DFT results

1. Hf0.5Zr0.5O2 in the polar orthorhombic phase (space group Pca2_1, No. 29) with uncompensated V_O on 1.56% of O sites, (111) film at -2% biaxial strain, one quasi-random Hf16Zr16O63 cell, uniform polarization reversal with the polar and spacer layers swapping roles: r2SCAN+rVV10 (remark: this method missed its lab check; real films switch at far lower fields) theoretical intrinsic coercivity from the steepest slope of the polarization-reversal path, forward 11.3 MV/cm, intrinsic E_c from the steepest slope of the path (backward) 8.7 MV/cm
2. hydrolysis of the Mo–O bond in the MoO3 cluster model MoO2(OH)-OMoO2OH by H2O in aqueous solution, 1 further explicit water, in pure water, hydrolysis: LC-ωPBE-D3(BJ)/SMD//B3LYP-D4 (remark: this method missed its lab check; includes the metal's uptake of water; the metal may hold too few waters; forms with a further bridge, which can be much lower, were left out) Gibbs free energy of the reactant complex relative to the separated reactants at 25 °C 3.1 kJ mol⁻¹, Gibbs energy of the transition state relative to the separated reactants (Mo-O breaks and 2 H transfers, 25 °C) 36.8 kJ/mol, product-complex free energy at 25 °C, referenced to the free reactants 23.8 kJ mol⁻¹
3. gas-phase ion-pair formation e⁻ + AsCl2(OiPr) → AsCl(OiPr)⁺ + Cl⁻ + e⁻: r2SCAN-D4//ωB97X-D3(BJ) (remark: not checked against measurements) minimum energy thermochemically required for the reaction at 0 K 7.34 eV
4. HF-covered Si(111)-(2×2) adatom–rest-atom reconstruction (0.7 HF per nm², starting from the bare surface), reaction HF(g) → HF(surface, split or whole), 1.53 nm² cell: RPBE//r2SCAN+rVV10 (remark: r2SCAN+rVV10 missed its lab check on metals; a rebuilt layer, which a real surface needn't reach) mean ΔE_rxn from zero up to this coverage -2.63 eV
5. monoclinic zirconia (#14), point defect Ti(Zr), net spin 1 μB at charge +1 and 0 μB at charge 0: HISS (remark: the same atoms are lower as another defect; from an extrapolated curve; such barriers missed their lab check, and real ones can be far lower) Marcus activation energy for electron capture by the defect in charge state +1 2.29 eV
6. (001)-oriented polar orthorhombic Hf0.5Zr0.5O2 (space group Pca2_1) between short-circuited (110)-oriented molybdenum electrodes, 8 cation planes thick, ordered alloy, bcc Mo strained to fit the film, abrupt single-domain model, polarization counted from cubic fluorite, with Sr in place of all the outermost cations and 1 O removed for each outermost cation at its top interface: r2SCAN+rVV10 (remark: not checked against measurements) interface-averaged electron Schottky barrier in the up-polarized state minus that in the down-polarized state 0.37 eV, E_up − E_down per unit area -0.44 J m-2, top-electrode voltage at which both polarization states are equally stable (to first order) 0.39 V
7. amorphous InGaZnO4 of low density (5.24 g/cm³), Ga atom (bonded to 4 O; 3.56 Å from the defect) at interstitial H (charge +1; as a hydroxyl; nearest metals Ga at 2.4 Å, Ga at 2.6 Å, In at 2.8 Å, In at 3.1 Å and Zn at 3.3 Å): LAK on r2SCAN geometries (remark: such values missed their lab check; a learned potential made the glass; includes a lasting rearrangement of the glass) gallium-71 quadrupolar coupling C_Q -6.5 MHz
8. ordered Ga0.5Al0.5Sb (#115), point defect Pt(Al), an ordered alloy: r2SCAN+rVV10 minimum Pt–Sb interatomic distance in charge state -2 2.57 Å, magnitude of the Pt displacement from its lattice site for defect charge -2 0.07 Å
9. the reaction Ir(EtCp)(chd)* + O* → Ir(chd)* + cyclo[C(CH2CH3)(O)CHCHCHCH]* on Ir(111) precovered with 5.0 O per nm², 1.61 nm² cell, chd: 1,3-cyclohexadiene: RPBE//rev-vdW-DF2 (remark: an adsorbed state may be short-lived; the path may rise further; only an estimate, as no saddle converged) E_a relative to separately adsorbed reactants 1.63 eV
10. α-alumina (#167), nearest-neighbor Ga(Al)–N(O) pair, charge 0, spin 1/2, about C1 symmetry, nucleus: Al with 5 O at 1.86 to 2.00 Å and 1 N at 1.89 Å, 1.89 Å from the atom with the most spin: PBEsol on HSE06 geometries quadrupole coupling constant C_Q(²⁷Al) -6.26 MHz, net spin within the atom's Voronoi cell 0.002 electrons
11. bare GaN (10-10) substrate, surface N atom (bonded to H and 3 Ga; level with the adsorbate-free surface's top heavy atom) beside the adsorbed product of the step NH3 → NH2* + H* (NH3 dissociates at a bond to H), coverage 1.01 per nm²: r2SCAN on r2SCAN+rVV10 geometries (remark: the product may have lower forms) Bader charge on N in the ground state -1.48 e, Bader charge on N in the core-hole state, including the charge of the hole -1.31 e
12. bixbyite In2O3 (Ia-3), Mo on In's site next to interstitial O, charge 0, spin 1/2, on the In site with 6 O at a mean 2.19 Å, about C1 symmetry, nucleus: Mo with 7 O at 1.80 to 2.38 Å, part of the defect and with the most spin: DD-PBE0 on HSE06 geometries (remark: not checked against measurements) quadrupole coupling constant e²qQ/h of ⁹⁵Mo -9.49 MHz
13. amorphous multicomponent oxide with In, Ga and Zn cations in a mole ratio of 1:1:2, O atom (bonded to 1 Ga and 2 Zn; 3.17 Å from the defect) at an O vacancy (charge +2; the missing O was bonded to 2 In, 1 Ga and 1 Zn; nearest metals In at 2.3 Å, Zn at 2.5 Å, Ga at 2.8 Å, In at 2.8 Å and Ga at 3.0 Å): DFT (r2SCAN) (remark: not checked against measurements; a learned potential made the glass; without the cell's charged background, about 0.2 eV higher per unit of positive charge; with the core hole its sign may differ) initial-state ΔBE(O 1s) vs. the O mean in the defect-free film -0.44 eV, O 1s BE shift (initial state only, same atom, defective minus pristine) -0.14 eV
14. monoclinic gallium oxide, nearest-neighbor C(O)–Sn(Ga) pair, charge 0, spin 1/2, on the Ga site with 6 O at a mean 2.00 Å and the O site with 3 Ga at a mean 1.87 Å, about Cs symmetry, nucleus: O with 4 Ga at 1.89 to 2.09 Å, 2.98 Å from the atom with the most spin, mean of 2 alike: DD-PBE0 on HSE06 geometries (remark: this charge is never the stable one) a_iso(¹⁷O) -4.33 MHz, ¹⁷O anisotropic HFCC A_aniso (A∥ = A_iso + 2A_aniso) -1.39 MHz, oxygen-17 quadrupole coupling constant (QCC) -1.63 MHz, net spin within the atom's Voronoi cell 0.007 electrons
15. hafnon (hafnium silicate), nearest-neighbor P(Si)–P(Si) pair, charge 0: DFT (r2SCAN) (remark: such values missed their lab check) initial-state O 1s core-level binding energy shift relative to the pristine crystal for an atom 2.7 Å from the defect center (higher value of 2 inequivalent site types at that distance) 1.03 eV, O 1s XPS binding energy shift from the pristine host (initial-state approximation, one atom 3.2 Å away from the defect center) -0.23 eV, Si 2p XPS binding energy shift from the pristine host (initial-state approximation, one atom 3.5 Å away from the defect center) -0.05 eV, O 1s XPS binding energy shift from the pristine host (initial-state approximation, one atom 3.7 Å away from the defect center) -0.19 eV, initial-state ΔE_B(O 1s), defective minus perfect crystal, for a single atom 4.0 Å from the defect centre (lower signed value of 2 site types there) -0.29 eV, initial-state O 1s core-level binding energy shift relative to the pristine crystal for an atom 4.0 Å from the defect center (higher value of 2 inequivalent site types at that distance) 0.98 eV
16. bare Rh(111), surface Rh atom (bonded to 9 Rh, and to I of the adsorbate; 0.1 Å above the adsorbate-free surface's top heavy atom; one of 3 alike) beside reacted HI (split into I (on Rh) and H (on Rh)), coverage 1.01 per nm²: PBEsol ΔSCF on r2SCAN+rVV10 geometries (remark: its lab check passed, but had no case like this; other products may be lower) Rh 3d5/2 binding energy (referenced to the Fermi level, calibrated to one measured line) 306.87 eV, XPS chemical shift of Rh 3d5/2 from the substrate component -0.34 eV